Cu$_2$Hg$_4$Al$_2$Te$_3$Se$_5$ (Pm); HSE06; calculated band gap 0.74 eV
scheelite-type strontium molybdate (I4$_1$/a), magnesium substitutional on molybdenum (MgMo), 1/4 substitution; CAM-B3LYP (remark: doubtful); calculated widest gap near the Fermi level 6.248 eV
Pd6Ag2B (Fm-3m), neutral B vacancy, 36-atom cell, from the pure elements; MACE-MPA-0 (machine-learned potential); defect formation energy 1.74 eV
Al$_3$B$_4$N$_6$As (R3m), phosphorus substitutional on nitrogen (PN) (site 1 of 6), doped with 16.7% phosphorus; HSE06; density of states within about 0.4 eV of the Fermi level 0.021 states/eV per atom
ScHf$_2$N$_3$ (P$\bar{3}$m1), zirconium substitutional on hafnium (ZrHf), 1/8 substitution; r2SCAN; density of states within about 0.4 eV of the Fermi level 0.263 states/eV per atom
tantalum disulfide (R$\bar{3}$m), magnesium substitutional on tantalum (MgTa), 1/8 substitution; rVV10; substitution energy 0.11 eV
zirconium ditelluride (C2/m); vdW-DF3-opt1; density of states within about 0.2 eV of the Fermi level 0.328 states/eV per atom
ZrTa$_4$Co (P4/mmm); r2SCAN; calculated band gap 0.00 eV
Zr4AlC2Sb (P-6m2), neutral Zr vacancy (site 2 of 2), 32-atom cell; MVS; density of states within about 0.4 eV of the Fermi level 0.454 states/eV per atom
MgScNi4 (F-43m), neutral Mg vacancy, 24-atom cell; SCAN+rVV10; density of states within about 0.4 eV of the Fermi level 0.822 states/eV per atom
RhPtGe (F$\bar{4}$3m), neutral platinum vacancy defect (VPt), supercell size: 24 atoms; r²SCAN+rVV10+SOC; density of states within about 0.4 eV of the Fermi level 0.384 states/eV per atom
pyrite-type ruthenium disulfide, arsenic substitutional on sulfur (AsS), 1/16 substitution; PBEsol; substitution energy 1.37 eV
RuZnSn$_4$ (I4/mcm), neutral zinc on the tin site (ZnSn), supercell size: 24 atoms; vdW-DF3-opt2 (remark: doubtful); density of states within about 0.4 eV of the Fermi level 0.241 states/eV per atom
Sc$_2$CrC$_2$ (C2/m); PBEsol; bulk modulus 140 GPa
Pt$_5$Ag$_3$ (Amm2); PBEsol; volume 15.5 Å³/atom
YRhPtSi2 (Cmme), Zr substituting for Y, 1 in 6; vdW-DF3-opt1 (remark: doubtful: it includes the strain energy of another functional's geometry); substitution energy 1.09 eV